V4Mo3W (Fmmm) was studied in SevenNet-0 (machine-learned potential) (remark: doubtful: it relaxed to a cell whose proportions differ from the given one's by over 8%), where its min. optical phonon freq. at Γ (imag. as negative) equals 45.82 cm⁻¹.

beta-Ga2O3 (C2/m) (-3% biaxial strain in the (001) plane) was studied in MS-B86bl, where its theoretical E_g^dir equals 2.912 eV. When unstrained Ga2O3 (β, C2/m) is measured, the smallest direct gap is 4.9 eV (ARPES).